AlB2N3 in I-4m2, -0.5% (001) biaxial strain by r2SCAN -> lowest optical phonon at the zone centre (negative if imaginary) 346.4 cm⁻¹, mean lattice thermal conductivity at 300 K 193.6 W/(m K), lattice thermal conductivity across the c axis at 300 K 223.6 W/(m K), mean lattice thermal conductivity at 300 K with a single isotope of each element 208.4 W/(m K)
HfSnO4 (hafnium tin oxide) in I-4m2, +1.6% (110) biaxial strain by r2SCAN -> lowest optical phonon at the zone centre (negative if imaginary) 128.8 cm⁻¹, mean lattice thermal conductivity at 300 K 20.59 W/(m K), lattice thermal conductivity across the c axis at 300 K 24.82 W/(m K), lattice thermal conductivity along the c axis at 300 K 12.12 W/(m K), mean lattice thermal conductivity at 300 K with a single isotope of each element 20.85 W/(m K)